Crystal; Symmetry; Functional; Remark; Top optical phonon [cm⁻¹]
Zn2AlNO2; Cmc21, #36; PBEsol; without LO-TO splitting; 763
MnNi3Ga2; P-3m1, #164; PET-OMat-S (machine-learned potential); without LO-TO splitting; 249